r²SCAN + one-dimensional multiphonon theory with HSE06 coupling predicts that C incorporated on the O sublattice (C_O) in ferroelectric orthorhombic HfO2 (on O bonded to 4 Hf at 2.18 Å on average, magnetization 1 μB per cell at charge -1 and 0 μB per cell at charge -2) (remark: such values missed their lab check badly, and real capture can be far faster) has a direct multiphonon electron capture cross-section at 300 K, charge state -1 of 2.9e-23 cm².
HISS + one-dimensional multiphonon theory with HSE06 coupling predicts that Zn incorporated on the Ti sublattice (Zn_Ti) in anatase TiO2 [I41/amd] (spin state with total moment 1 μB for defect charge -1 and 0 μB for defect charge -2) (remark: one charge is never the lowest (negative U); the host also self-traps holes; near or past the s-wave limit, so it only shows fast capture; such values missed their lab check badly, and real capture can be far faster) has a direct multiphonon hole capture cross-section at 300 K, charge state -2 of 9.8e-14 cm².
HSE06 + one-dimensional multiphonon theory gives the Al self-interstitial (Al_i) in alpha-Al2O3 (μ_tot(q = 0) = 1 μB, μ_tot(q = -1) = 0 μB, q = 0 in a metastable atomic configuration) (remark: such values missed their lab check badly, and real capture can be far faster) a direct multiphonon electron capture cross-section at 300 K, charge state 0 of 2.7e-15 cm², a direct multiphonon electron capture cross-section at 150 K, charge state 0 of 3.8e-15 cm², a direct multiphonon electron capture cross-section at 450 K, charge state 0 of 2.3e-15 cm², a C_n (300 K, direct multiphonon capture, defect charge q = 0 before capture) of 5.2e-08 cm³/s and a thermal activation energy of σ_n near 300 K, electron capture at q = 0 of -0.01 eV.
DD-r²SCAN + one-dimensional multiphonon theory with HSE06 coupling predicts that Mo incorporated on the Si sublattice (Mo_Si) in 3C-SiC [F-43m] (spin state with total moment 1 μB for defect charge +1 and 2 μB for defect charge 0) (remark: other routes probably dominate; such values missed their lab check badly, and real capture can be far faster) has a direct multiphonon electron capture cross-section at 300 K, charge state +1 of 1e-23 cm².
r²SCAN + one-dimensional multiphonon theory with HSE06 coupling gives the Ti–H complex (Ti_Al–H_i) in wurtzite AlN [P63mc] (μ_tot(q = +1) = 1 μB, μ_tot(q = 0) = 0 μB, q = +1 in a metastable atomic configuration) (remark: one charge is never the lowest (negative U); such values missed their lab check badly, and real capture can be far faster) a direct multiphonon hole capture cross-section at 300 K, charge state 0 of 8e-16 cm².
HISS + one-dimensional multiphonon theory with HSE06 coupling gives Ru incorporated on the Ga sublattice (Ru_Ga) in CuAu-type GaInAs2 (spin state with total moment 0 μB for defect charge +1 and 1 μB for defect charge 0) (remark: from an extrapolated curve; other routes probably dominate; such values missed their lab check badly, and real capture can be far faster) a direct multiphonon electron capture cross-section at 300 K, charge state +1 of 7.4e-18 cm².
r²SCAN + one-dimensional multiphonon theory with HSE06 coupling predicts that the S–H complex (S_As–H_i) in zinc blende GaAs [F-43m] (μ_tot(q = +2) = 0 μB, μ_tot(q = +1) = 1 μB, q = +1 in a metastable atomic configuration) (remark: one charge is never the lowest (negative U); the pair isn't bound at some charges; from an extrapolated curve; such values missed their lab check badly, and real capture can be far faster) has a direct multiphonon electron capture cross-section at 300 K, charge state +2 of 2.8e-13 cm².
r²SCAN + one-dimensional multiphonon theory with HSE06 coupling gives the C–H complex (C_O–H_i) in bixbyite In2O3 [Ia-3] (spin state with total moment 1 μB for defect charge 0 and 0 μB for defect charge -1) (remark: one charge is never the lowest (negative U); the carrier changes its orbital on the way; such values missed their lab check badly, and real capture can be far faster) a direct multiphonon electron capture cross-section at 300 K, charge state 0 of 2.2e-18 cm².